{"compound": "wurtzite ZnO", "system": "ruthenium incorporated on the zinc sublattice, charge +1, spin 5/2, about C3v symmetry, nucleus: Zn with 4 O at 1.95 to 2.01 Å, 3.3 Å from the atom with the most spin, mean of 6 alike", "method": "r²SCAN on HSE06 geometries", "remark": "the isotropic part lacks core polarization", "isotropic hyperfine coupling constant of ⁶⁷Zn [MHz]": 0.37, "⁶⁷Zn dipolar hyperfine coupling T (A∥ = a_iso + 2T) [MHz]": 0.23}
{"compound": "InGaZnO₄", "space_group": "P2/m, monoclinic", "system": "silicon incorporated on the gallium sublattice neighboring nitrogen incorporated on the oxygen sublattice, Ga and Zn ordered in rows, charge +1, spin 1/2, on the O site with 2 Ga and 2 Zn at a mean 2.03 Å, about C1 symmetry, nucleus: Zn with 3 O at 1.97 to 2.00 Å and 1 N at 2.04 Å, 2.04 Å from the atom with the most spin", "method": "PBEsol on HSE06 geometries", "remark": "the isotropic part lacks core polarization", "isotropic hyperfine coupling constant of ⁶⁷Zn [MHz]": -18.9, "⁶⁷Zn dipolar hyperfine coupling T (A∥ = a_iso + 2T) [MHz]": -1.89}